Calculated properties

W_6 cluster supported on bare rutile TiO2(110), lowest form found, unreacted with the surface | rev-vdW-DF2 (remark: the same calculation in r2SCAN+rVV10 missed its lab check; depends on the slab's thickness) | energy per atom relative to the bulk metal: 2.26 eV | binding energy per atom against free atoms (positive if bound): 6.47 eV
gallium(III) nitride, Mg_{Ga}-Al_{Ga}, charge 0, spin 1/2, about C1 symmetry, nucleus: Ga with 4 N at 1.91 to 1.96 Å, 1.91 Å from the atom with the most spin, the higher in isotropic coupling's size of 2 such | HSE (remark: may not be the lowest state of this charge; not fully relaxed; the cell is far too small for this state; the isotropic part lacks core polarization) | isotropic ⁶⁹Ga hyperfine coupling a: -34.4 MHz | axial ⁶⁹Ga hyperfine coupling b (A∥ = a + 2b): 0.60 MHz